Relaxed structures from a DFT study of CH2OH adsorbed on Ir(111) precovered with 1.9 (MeCp) per nm²

They can include metastable forms and reference structures, such as a clean host or a free molecule. Learned potentials proposed many of the starting structures, and made any amorphous part.

A slab (C19H24Ir150O), relaxed in rev-vdW-DF2 with the first 100 atoms held:
194
Lattice="13.643 0 0 -6.8215 11.8152 0 0 0 27.5" pbc="T T F"
Ir 1.364 0.788 6
Ir 4.093 0.788 6
Ir 6.821 0.788 6
Ir 9.55 0.788 6
Ir 12.279 0.788 6
Ir 0 3.151 6
Ir 2.729 3.151 6
Ir 5.457 3.151 6
Ir 8.186 3.151 6
Ir 10.914 3.151 6
Ir -1.364 5.514 6
Ir 1.364 5.514 6
Ir 4.093 5.514 6
Ir 6.822 5.514 6
Ir 9.55 5.514 6
Ir -2.729 7.877 6
Ir 0 7.877 6
Ir 2.729 7.877 6
Ir 5.457 7.877 6
Ir 8.186 7.877 6
Ir -4.093 10.24 6
Ir -1.364 10.24 6
Ir 1.364 10.24 6
Ir 4.093 10.24 6
Ir 6.822 10.24 6
Ir 0 0 8.228
Ir 2.729 0 8.228
Ir 5.457 0 8.228
Ir 8.186 0 8.228
Ir 10.914 0 8.228
Ir -1.364 2.363 8.228
Ir 1.364 2.363 8.228
Ir 4.093 2.363 8.228
Ir 6.822 2.363 8.228
Ir 9.55 2.363 8.228
Ir -2.729 4.726 8.228
Ir 0 4.726 8.228
Ir 2.729 4.726 8.228
Ir 5.457 4.726 8.228
Ir 8.186 4.726 8.228
Ir -4.093 7.089 8.228
Ir -1.364 7.089 8.228
Ir 1.364 7.089 8.228
Ir 4.093 7.089 8.228
Ir 6.821 7.089 8.228
Ir -5.457 9.452 8.228
Ir -2.729 9.452 8.228
Ir 0 9.452 8.228
Ir 2.729 9.452 8.228
Ir 5.457 9.452 8.228
Ir 0 1.575 10.456
Ir 2.729 1.575 10.456
Ir 5.457 1.575 10.456
Ir 8.186 1.575 10.456
Ir 10.914 1.575 10.456
Ir -1.364 3.938 10.456
Ir 1.364 3.938 10.456
Ir 4.093 3.938 10.456
Ir 6.822 3.938 10.456
Ir 9.55 3.938 10.456
Ir -2.729 6.301 10.456
Ir 0 6.301 10.456
Ir 2.729 6.301 10.456
Ir 5.457 6.301 10.456
Ir 8.186 6.301 10.456
Ir -4.093 8.665 10.456
Ir -1.364 8.665 10.456
Ir 1.364 8.665 10.456
Ir 4.093 8.665 10.456
Ir 6.821 8.665 10.456
Ir -5.457 11.027 10.456
Ir -2.729 11.027 10.456
Ir 0 11.027 10.456
Ir 2.729 11.027 10.456
Ir 5.457 11.027 10.456
Ir 1.364 0.788 12.684
Ir 4.093 0.788 12.684
Ir 6.821 0.788 12.684
Ir 9.55 0.788 12.684
Ir 12.279 0.788 12.684
Ir 0 3.151 12.684
Ir 2.729 3.151 12.684
Ir 5.457 3.151 12.684
Ir 8.186 3.151 12.684
Ir 10.914 3.151 12.684
Ir -1.364 5.514 12.684
Ir 1.364 5.514 12.684
Ir 4.093 5.514 12.684
Ir 6.822 5.514 12.684
Ir 9.55 5.514 12.684
Ir -2.729 7.877 12.684
Ir 0 7.877 12.684
Ir 2.729 7.877 12.684
Ir 5.457 7.877 12.684
Ir 8.186 7.877 12.684
Ir -4.093 10.24 12.684
Ir -1.364 10.24 12.684
Ir 1.364 10.24 12.684
Ir 4.093 10.24 12.684
Ir 6.822 10.24 12.684
Ir 5.456 0.012 14.908
Ir 8.189 0.017 14.906
Ir 4.104 2.348 14.912
Ir -1.349 2.355 14.905
Ir 1.344 2.357 14.923
Ir 6.822 2.357 14.91
Ir 9.543 2.35 14.914
Ir -2.725 4.741 14.922
Ir 0.007 4.735 14.9
Ir 2.73 4.736 14.906
Ir 5.46 4.717 14.893
Ir 8.182 4.715 14.897
Ir -1.358 7.075 14.918
Ir 1.366 7.083 14.908
Ir 4.078 7.073 14.912
Ir 6.819 7.095 14.881
Ir 9.544 7.096 14.897
Ir -2.74 9.446 14.904
Ir 2.728 9.446 14.9
Ir -5.454 9.457 14.913
Ir 0.008 9.452 14.895
Ir 5.454 9.466 14.916
Ir -4.098 11.806 14.894
Ir 4.108 11.808 14.906
Ir 6.818 11.813 14.916
Ir 2.743 1.574 17.048
Ir 10.905 1.587 17.048
Ir 1.364 3.922 17.049
Ir 4.087 3.942 17.045
Ir 6.826 8.617 17.049
Ir -1.367 8.696 17.036
Ir 0.004 10.998 17.042
Ir -1.372 3.932 17.066
Ir 9.58 3.953 17.06
Ir -2.735 6.292 17.102
Ir 5.473 6.296 17.064
Ir 8.154 6.292 17.064
Ir 4.11 8.663 17.059
Ir -5.43 11.018 17.15
Ir -2.739 11.012 17.07
Ir 2.728 11.015 17.058
Ir 6.819 3.962 17.151
Ir -4.074 8.644 17.206
Ir 1.368 8.693 17.157
Ir 0.018 1.591 17.316
Ir 5.431 1.564 17.275
Ir 8.215 1.573 17.273
Ir -0.016 6.296 17.257
Ir 2.758 6.293 17.278
Ir 5.439 10.998 17.262
C 6.808 3.405 19.212
C 1.365 8.11 19.213
C -3.801 8.212 19.231
C -5.965 11.283 19.198
C 0.65 0.953 19.335
C 6.087 1.101 19.308
C 7.577 1.117 19.309
C 12.877 1.224 19.329
C 5.634 2.466 19.258
C 8.001 2.49 19.261
C 0.615 5.818 19.303
C 2.105 5.813 19.311
H 9.683 6.231 19.348
C 0.178 7.186 19.251
C 2.548 7.181 19.264
C 6.306 10.689 19.258
C 5.326 11.741 19.305
O -3.216 6.874 19.399
H 6.135 9.683 19.645
H 2.671 1.616 19.725
H 4.683 2.803 19.678
H 8.952 2.844 19.668
H 0.03 5.008 19.742
H -0.779 7.518 19.661
H 3.5 7.52 19.678
H -3.074 8.9 19.683
H 4.331 11.637 19.742
H 5.522 0.28 19.753
H 8.156 0.311 19.76
H -1.206 2.114 19.785
H 2.676 4.998 19.757
H -4.756 8.246 19.778
H -5.197 10.836 19.846
C 1.646 1.77 20.107
H 1.42 2.844 20.055
H 5.893 5.177 20.063
H 7.665 5.192 20.097
H 0.466 9.873 20.089
H 2.25 9.882 20.086
C 6.782 4.544 20.213
C 1.361 9.245 20.218
H 1.629 1.453 21.167
H 6.768 4.151 21.247
H 1.365 8.848 21.251

A slab (C19H24Ir150O), relaxed in rev-vdW-DF2 with the first 100 atoms held:
194
Lattice="13.643 0 0 -6.8215 11.8152 0 0 0 27.5" pbc="T T F"
Ir 1.364 0.788 6
Ir 4.093 0.788 6
Ir 6.821 0.788 6
Ir 9.55 0.788 6
Ir 12.279 0.788 6
Ir 0 3.151 6
Ir 2.729 3.151 6
Ir 5.457 3.151 6
Ir 8.186 3.151 6
Ir 10.914 3.151 6
Ir -1.364 5.514 6
Ir 1.364 5.514 6
Ir 4.093 5.514 6
Ir 6.822 5.514 6
Ir 9.55 5.514 6
Ir -2.729 7.877 6
Ir 0 7.877 6
Ir 2.729 7.877 6
Ir 5.457 7.877 6
Ir 8.186 7.877 6
Ir -4.093 10.24 6
Ir -1.364 10.24 6
Ir 1.364 10.24 6
Ir 4.093 10.24 6
Ir 6.822 10.24 6
Ir 0 0 8.228
Ir 2.729 0 8.228
Ir 5.457 0 8.228
Ir 8.186 0 8.228
Ir 10.914 0 8.228
Ir -1.364 2.363 8.228
Ir 1.364 2.363 8.228
Ir 4.093 2.363 8.228
Ir 6.822 2.363 8.228
Ir 9.55 2.363 8.228
Ir -2.729 4.726 8.228
Ir 0 4.726 8.228
Ir 2.729 4.726 8.228
Ir 5.457 4.726 8.228
Ir 8.186 4.726 8.228
Ir -4.093 7.089 8.228
Ir -1.364 7.089 8.228
Ir 1.364 7.089 8.228
Ir 4.093 7.089 8.228
Ir 6.821 7.089 8.228
Ir -5.457 9.452 8.228
Ir -2.729 9.452 8.228
Ir 0 9.452 8.228
Ir 2.729 9.452 8.228
Ir 5.457 9.452 8.228
Ir 0 1.575 10.456
Ir 2.729 1.575 10.456
Ir 5.457 1.575 10.456
Ir 8.186 1.575 10.456
Ir 10.914 1.575 10.456
Ir -1.364 3.938 10.456
Ir 1.364 3.938 10.456
Ir 4.093 3.938 10.456
Ir 6.822 3.938 10.456
Ir 9.55 3.938 10.456
Ir -2.729 6.301 10.456
Ir 0 6.301 10.456
Ir 2.729 6.301 10.456
Ir 5.457 6.301 10.456
Ir 8.186 6.301 10.456
Ir -4.093 8.665 10.456
Ir -1.364 8.665 10.456
Ir 1.364 8.665 10.456
Ir 4.093 8.665 10.456
Ir 6.821 8.665 10.456
Ir -5.457 11.027 10.456
Ir -2.729 11.027 10.456
Ir 0 11.027 10.456
Ir 2.729 11.027 10.456
Ir 5.457 11.027 10.456
Ir 1.364 0.788 12.684
Ir 4.093 0.788 12.684
Ir 6.821 0.788 12.684
Ir 9.55 0.788 12.684
Ir 12.279 0.788 12.684
Ir 0 3.151 12.684
Ir 2.729 3.151 12.684
Ir 5.457 3.151 12.684
Ir 8.186 3.151 12.684
Ir 10.914 3.151 12.684
Ir -1.364 5.514 12.684
Ir 1.364 5.514 12.684
Ir 4.093 5.514 12.684
Ir 6.822 5.514 12.684
Ir 9.55 5.514 12.684
Ir -2.729 7.877 12.684
Ir 0 7.877 12.684
Ir 2.729 7.877 12.684
Ir 5.457 7.877 12.684
Ir 8.186 7.877 12.684
Ir -4.093 10.24 12.684
Ir -1.364 10.24 12.684
Ir 1.364 10.24 12.684
Ir 4.093 10.24 12.684
Ir 6.822 10.24 12.684
Ir 8.192 0.011 14.884
Ir -1.356 2.363 14.894
Ir 1.359 2.368 14.924
Ir 4.091 2.373 14.903
Ir 6.823 2.383 14.898
Ir 9.554 2.381 14.905
Ir 0.019 4.718 14.912
Ir 2.725 4.727 14.912
Ir 5.456 4.714 14.925
Ir 8.186 4.723 14.914
Ir 10.903 4.713 14.917
Ir -1.363 7.095 14.899
Ir 1.383 7.075 14.91
Ir 4.083 7.082 14.914
Ir 6.823 7.083 14.905
Ir 9.542 7.077 14.894
Ir -2.73 9.444 14.892
Ir -0.016 9.441 14.902
Ir 2.734 9.448 14.882
Ir -5.462 9.475 14.908
Ir 5.461 9.467 14.905
Ir -6.817 11.813 14.91
Ir -4.098 11.799 14.948
Ir -1.369 11.814 14.901
Ir 4.109 11.806 14.912
Ir 8.189 1.542 17.041
Ir 2.756 1.565 17.044
Ir 10.901 1.587 17.044
Ir -2.702 6.333 17.05
Ir -0.03 6.33 17.043
Ir 5.455 6.341 17.04
Ir -4.1 8.647 17.048
Ir 6.817 8.643 17.046
Ir -0.022 1.587 17.129
Ir 5.455 1.563 17.067
Ir -1.365 3.933 17.061
Ir 4.095 3.923 17.13
Ir 1.367 8.691 17.061
Ir 4.066 8.678 17.073
Ir -2.729 11.022 17.1
Ir 0.037 11.045 17.062
Ir 2.706 11.02 17.066
Ir 6.812 3.934 17.249
Ir 8.197 6.33 17.166
Ir -1.364 8.69 17.22
Ir 9.594 3.941 17.3
Ir 1.337 3.951 17.281
Ir 2.724 6.35 17.311
Ir -5.448 11.01 17.313
Ir 5.419 11.017 17.277
C -0.04 1.043 19.182
C 3.619 4.213 19.182
C 8.221 5.687 19.202
C -1.638 9.206 19.221
C 1.141 0.128 19.285
C 12.416 0.135 19.264
C 7.412 3.43 19.289
C 8.898 3.395 19.31
C 2.239 3.646 19.263
C 1.278 4.714 19.321
C 9.394 4.749 19.326
C 7.012 4.81 19.252
C 3.425 5.694 19.282
O -2.223 10.562 19.332
C 6.035 10.584 19.322
H -1.466 11.195 19.307
C 2.021 6.014 19.37
C 7.53 10.573 19.375
H 2.096 0.453 19.706
H 11.455 0.479 19.651
H 6.815 2.622 19.714
H 9.44 2.554 19.747
H 2.066 2.651 19.671
H 6.07 5.178 19.658
H -2.612 6.117 19.715
H 4.191 6.351 19.701
H -2.37 8.545 19.704
H -0.057 1.935 19.822
H 4.379 3.75 19.825
H 0.289 4.626 19.776
H -0.69 9.209 19.777
H 5.455 9.773 19.767
H 8.229 6.55 19.88
H 0.428 7.364 19.908
H 7.982 8.521 19.87
H -2.237 4.407 20.035
H 2.058 8.072 20.04
C 10.614 5.168 20.096
C 1.471 7.153 20.183
C -5.407 9.536 20.204
H -4.319 9.666 20.157
H 10.34 5.316 21.158
H 1.497 6.881 21.255
H 7.919 9.643 21.259

A slab (C19H24Ir150O), relaxed in rev-vdW-DF2 with the first 100 atoms held:
194
Lattice="13.643 0 0 -6.8215 11.8152 0 0 0 27.5" pbc="T T F"
Ir 1.364 0.788 6
Ir 4.093 0.788 6
Ir 6.821 0.788 6
Ir 9.55 0.788 6
Ir 12.279 0.788 6
Ir 0 3.151 6
Ir 2.729 3.151 6
Ir 5.457 3.151 6
Ir 8.186 3.151 6
Ir 10.914 3.151 6
Ir -1.364 5.514 6
Ir 1.364 5.514 6
Ir 4.093 5.514 6
Ir 6.822 5.514 6
Ir 9.55 5.514 6
Ir -2.729 7.877 6
Ir 0 7.877 6
Ir 2.729 7.877 6
Ir 5.457 7.877 6
Ir 8.186 7.877 6
Ir -4.093 10.24 6
Ir -1.364 10.24 6
Ir 1.364 10.24 6
Ir 4.093 10.24 6
Ir 6.822 10.24 6
Ir 0 0 8.228
Ir 2.729 0 8.228
Ir 5.457 0 8.228
Ir 8.186 0 8.228
Ir 10.914 0 8.228
Ir -1.364 2.363 8.228
Ir 1.364 2.363 8.228
Ir 4.093 2.363 8.228
Ir 6.822 2.363 8.228
Ir 9.55 2.363 8.228
Ir -2.729 4.726 8.228
Ir 0 4.726 8.228
Ir 2.729 4.726 8.228
Ir 5.457 4.726 8.228
Ir 8.186 4.726 8.228
Ir -4.093 7.089 8.228
Ir -1.364 7.089 8.228
Ir 1.364 7.089 8.228
Ir 4.093 7.089 8.228
Ir 6.821 7.089 8.228
Ir -5.457 9.452 8.228
Ir -2.729 9.452 8.228
Ir 0 9.452 8.228
Ir 2.729 9.452 8.228
Ir 5.457 9.452 8.228
Ir 0 1.575 10.456
Ir 2.729 1.575 10.456
Ir 5.457 1.575 10.456
Ir 8.186 1.575 10.456
Ir 10.914 1.575 10.456
Ir -1.364 3.938 10.456
Ir 1.364 3.938 10.456
Ir 4.093 3.938 10.456
Ir 6.822 3.938 10.456
Ir 9.55 3.938 10.456
Ir -2.729 6.301 10.456
Ir 0 6.301 10.456
Ir 2.729 6.301 10.456
Ir 5.457 6.301 10.456
Ir 8.186 6.301 10.456
Ir -4.093 8.665 10.456
Ir -1.364 8.665 10.456
Ir 1.364 8.665 10.456
Ir 4.093 8.665 10.456
Ir 6.821 8.665 10.456
Ir -5.457 11.027 10.456
Ir -2.729 11.027 10.456
Ir 0 11.027 10.456
Ir 2.729 11.027 10.456
Ir 5.457 11.027 10.456
Ir 1.364 0.788 12.684
Ir 4.093 0.788 12.684
Ir 6.821 0.788 12.684
Ir 9.55 0.788 12.684
Ir 12.279 0.788 12.684
Ir 0 3.151 12.684
Ir 2.729 3.151 12.684
Ir 5.457 3.151 12.684
Ir 8.186 3.151 12.684
Ir 10.914 3.151 12.684
Ir -1.364 5.514 12.684
Ir 1.364 5.514 12.684
Ir 4.093 5.514 12.684
Ir 6.822 5.514 12.684
Ir 9.55 5.514 12.684
Ir -2.729 7.877 12.684
Ir 0 7.877 12.684
Ir 2.729 7.877 12.684
Ir 5.457 7.877 12.684
Ir 8.186 7.877 12.684
Ir -4.093 10.24 12.684
Ir -1.364 10.24 12.684
Ir 1.364 10.24 12.684
Ir 4.093 10.24 12.684
Ir 6.822 10.24 12.684
Ir 0 0.009 14.905
Ir 5.44 0.008 14.931
Ir 8.182 0 14.89
Ir 10.912 0.013 14.906
Ir -1.367 2.367 14.91
Ir 1.358 2.36 14.908
Ir 4.1 2.357 14.904
Ir 6.81 2.36 14.902
Ir 9.562 2.357 14.905
Ir -2.714 4.721 14.909
Ir -0.012 4.722 14.912
Ir 2.718 4.739 14.911
Ir 5.45 4.734 14.893
Ir 8.188 4.726 14.891
Ir -4.096 7.108 14.91
Ir -1.364 7.096 14.902
Ir 1.379 7.083 14.91
Ir 4.087 7.093 14.912
Ir 6.812 7.092 14.896
Ir -5.448 9.447 14.906
Ir 2.741 9.444 14.907
Ir -2.733 9.456 14.913
Ir -0.012 9.451 14.906
Ir 5.442 9.453 14.912
Ir -4.077 11.808 14.903
Ir 4.088 3.921 17.047
Ir 9.511 3.954 17.042
Ir -2.732 6.286 17.05
Ir 1.337 8.685 17.048
Ir 6.826 8.675 17.047
Ir -5.477 11.044 17.044
Ir 2.728 1.582 17.062
Ir 8.173 1.567 17.065
Ir 1.379 3.939 17.061
Ir 6.833 3.955 17.059
Ir -0.01 6.306 17.066
Ir 8.174 6.287 17.067
Ir -1.345 8.639 17.15
Ir 0.034 11.047 17.056
Ir 2.704 11.041 17.067
Ir 5.46 11.018 17.055
Ir 0.022 1.56 17.17
Ir 5.467 1.611 17.234
Ir 5.483 6.289 17.152
Ir 10.888 1.56 17.266
Ir -1.361 3.965 17.273
Ir 2.714 6.283 17.278
Ir -4.125 8.64 17.266
Ir 4.095 8.693 17.27
Ir -2.723 11.04 17.26
C -0.5 1.846 19.222
C 5.009 6.592 19.214
C -1.869 8.87 19.205
C -2.045 10.357 19.248
C 11.745 1.293 19.26
C 5.51 1.858 19.339
C 10.785 2.364 19.303
C -0.702 3.336 19.266
C -2.105 3.649 19.308
C 3.62 6.02 19.267
C 2.643 7.074 19.313
C 4.785 8.079 19.254
C -3.276 8.34 19.251
C 3.376 8.372 19.307
C -4.213 9.432 19.306
C -3.437 10.703 19.311
H 3.716 2.594 19.391
H 6.105 2.771 19.526
H 11.557 0.3 19.675
H 9.787 2.281 19.736
H 0.073 3.985 19.683
H 3.451 5.027 19.689
H -3.484 7.35 19.664
H 5.552 8.739 19.665
H -5.209 9.366 19.746
H -1.25 10.981 19.654
H 6.024 1.011 19.816
H -2.525 4.553 19.752
H 1.658 6.975 19.768
H 2.95 9.273 19.751
H -3.804 11.624 19.762
O 4.228 1.958 19.942
H -0.781 7.196 20.048
H 0.557 0.173 20.096
H 1.475 1.698 20.117
H 6.121 4.951 20.098
H 7.004 6.491 20.052
H 0.098 8.747 20.097
C 0.472 1.263 20.229
C 6.012 6.04 20.208
C -0.893 8.281 20.205
H 5.685 6.255 21.243
H -1.249 8.451 21.238
H 0.121 1.46 21.26

A slab (C19H24Ir150O), relaxed in rev-vdW-DF2 with the first 100 atoms held:
194
Lattice="13.643 0 0 -6.8215 11.8152 0 0 0 27.5" pbc="T T F"
Ir 1.364 0.788 6
Ir 4.093 0.788 6
Ir 6.821 0.788 6
Ir 9.55 0.788 6
Ir 12.279 0.788 6
Ir 0 3.151 6
Ir 2.729 3.151 6
Ir 5.457 3.151 6
Ir 8.186 3.151 6
Ir 10.914 3.151 6
Ir -1.364 5.514 6
Ir 1.364 5.514 6
Ir 4.093 5.514 6
Ir 6.822 5.514 6
Ir 9.55 5.514 6
Ir -2.729 7.877 6
Ir 0 7.877 6
Ir 2.729 7.877 6
Ir 5.457 7.877 6
Ir 8.186 7.877 6
Ir -4.093 10.24 6
Ir -1.364 10.24 6
Ir 1.364 10.24 6
Ir 4.093 10.24 6
Ir 6.822 10.24 6
Ir 0 0 8.228
Ir 2.729 0 8.228
Ir 5.457 0 8.228
Ir 8.186 0 8.228
Ir 10.914 0 8.228
Ir -1.364 2.363 8.228
Ir 1.364 2.363 8.228
Ir 4.093 2.363 8.228
Ir 6.822 2.363 8.228
Ir 9.55 2.363 8.228
Ir -2.729 4.726 8.228
Ir 0 4.726 8.228
Ir 2.729 4.726 8.228
Ir 5.457 4.726 8.228
Ir 8.186 4.726 8.228
Ir -4.093 7.089 8.228
Ir -1.364 7.089 8.228
Ir 1.364 7.089 8.228
Ir 4.093 7.089 8.228
Ir 6.821 7.089 8.228
Ir -5.457 9.452 8.228
Ir -2.729 9.452 8.228
Ir 0 9.452 8.228
Ir 2.729 9.452 8.228
Ir 5.457 9.452 8.228
Ir 0 1.575 10.456
Ir 2.729 1.575 10.456
Ir 5.457 1.575 10.456
Ir 8.186 1.575 10.456
Ir 10.914 1.575 10.456
Ir -1.364 3.938 10.456
Ir 1.364 3.938 10.456
Ir 4.093 3.938 10.456
Ir 6.822 3.938 10.456
Ir 9.55 3.938 10.456
Ir -2.729 6.301 10.456
Ir 0 6.301 10.456
Ir 2.729 6.301 10.456
Ir 5.457 6.301 10.456
Ir 8.186 6.301 10.456
Ir -4.093 8.665 10.456
Ir -1.364 8.665 10.456
Ir 1.364 8.665 10.456
Ir 4.093 8.665 10.456
Ir 6.821 8.665 10.456
Ir -5.457 11.027 10.456
Ir -2.729 11.027 10.456
Ir 0 11.027 10.456
Ir 2.729 11.027 10.456
Ir 5.457 11.027 10.456
Ir 1.364 0.788 12.684
Ir 4.093 0.788 12.684
Ir 6.821 0.788 12.684
Ir 9.55 0.788 12.684
Ir 12.279 0.788 12.684
Ir 0 3.151 12.684
Ir 2.729 3.151 12.684
Ir 5.457 3.151 12.684
Ir 8.186 3.151 12.684
Ir 10.914 3.151 12.684
Ir -1.364 5.514 12.684
Ir 1.364 5.514 12.684
Ir 4.093 5.514 12.684
Ir 6.822 5.514 12.684
Ir 9.55 5.514 12.684
Ir -2.729 7.877 12.684
Ir 0 7.877 12.684
Ir 2.729 7.877 12.684
Ir 5.457 7.877 12.684
Ir 8.186 7.877 12.684
Ir -4.093 10.24 12.684
Ir -1.364 10.24 12.684
Ir 1.364 10.24 12.684
Ir 4.093 10.24 12.684
Ir 6.822 10.24 12.684
Ir 5.455 0.018 14.908
Ir 8.19 0.017 14.903
Ir 13.641 -0.001 14.912
Ir 4.101 2.348 14.918
Ir -1.344 2.354 14.911
Ir 1.35 2.358 14.915
Ir 6.823 2.359 14.909
Ir 9.542 2.352 14.914
Ir -2.726 4.742 14.921
Ir 0.01 4.73 14.897
Ir 2.736 4.745 14.922
Ir 5.457 4.718 14.893
Ir 8.183 4.717 14.896
Ir -1.362 7.084 14.908
Ir 1.368 7.092 14.91
Ir 4.078 7.08 14.904
Ir 6.817 7.094 14.881
Ir 9.544 7.095 14.896
Ir -2.74 9.445 14.902
Ir 2.721 9.443 14.907
Ir -5.454 9.456 14.91
Ir 0.014 9.456 14.904
Ir 5.452 9.467 14.921
Ir -4.097 11.81 14.892
Ir 4.111 11.807 14.908
Ir 10.901 1.586 17.048
Ir 6.822 8.613 17.048
Ir -1.37 8.698 17.031
Ir 0.005 11.014 17.04
Ir 2.74 1.576 17.055
Ir -1.363 3.943 17.067
Ir 1.36 3.924 17.056
Ir 4.086 3.942 17.053
Ir 6.823 3.961 17.136
Ir 9.582 3.954 17.055
Ir -2.729 6.298 17.107
Ir -0.004 6.281 17.144
Ir 5.471 6.294 17.064
Ir 8.152 6.292 17.065
Ir 4.113 8.663 17.054
Ir -5.431 11.011 17.129
Ir -2.742 11.019 17.062
Ir 2.732 11.033 17.056
Ir -4.069 8.644 17.207
Ir 0.002 1.596 17.313
Ir 5.424 1.561 17.303
Ir 8.207 1.569 17.286
Ir 2.743 6.273 17.318
Ir 1.356 8.694 17.256
Ir 5.443 11.007 17.277
C 6.831 3.406 19.186
C 0.491 6.596 19.197
C -3.772 8.19 19.221
C -5.913 11.257 19.182
C 0.716 0.92 19.285
C 7.557 1.125 19.325
C 5.644 2.503 19.28
C 8.011 2.489 19.273
C 1.89 6.054 19.339
C 2.815 7.159 19.328
C 0.643 8.082 19.253
C 2.039 8.428 19.3
C 6.348 10.688 19.263
C 5.391 11.759 19.325
C 6.058 1.126 19.366
C -0.687 1.245 19.375
H 9.713 6.207 19.355
O -3.179 6.845 19.363
H -0.154 8.72 19.641
H 1.499 1.561 19.7
H 8.966 2.829 19.677
H 4.695 2.853 19.692
H 1.568 3.943 19.704
H -3.042 8.869 19.681
H 2.432 9.346 19.74
H 6.165 9.685 19.652
H 8.123 0.309 19.78
H 6.836 4.305 19.816
H -0.287 6.151 19.832
H 3.809 7.107 19.777
H -4.721 8.207 19.78
H -5.14 10.802 19.814
H 4.402 11.671 19.781
H 11.375 2.631 19.883
H -1.237 10.883 19.851
H 4.234 0.205 20.062
H -0.634 3.295 20.07
H 3.203 4.523 20.107
C 2.137 4.793 20.117
C 5.322 0.088 20.171
C -1.239 2.386 20.186
H 5.584 0.197 21.24
H 1.816 4.944 21.165
H 12.395 2.104 21.256
